At the r2SCAN on r2SCAN+rVV10 geometries level, a surface Ru atom (bonded to 9 Ru, and to N of the adsorbate; 0.1 Å above the adsorbate-free surface's top heavy atom; one of 4 alike) beside intact adsorbed W(NtBu)2(NMe2)2 on bare Ru(0001) (coverage 0.63 per nm²) (remark: partly dissociated, with a bond stretched by over 18%; at best metastable, as a reacted form is lower) shows a ground-state partial charge on Ru from Bader analysis of 0.16 e, a final-state Bader charge of Ru, including the core-hole charge of -0.14 e and a spread of initial-state Ru 3d5/2 binding-energy shifts over like sites (maximum minus minimum) of 0.10 eV.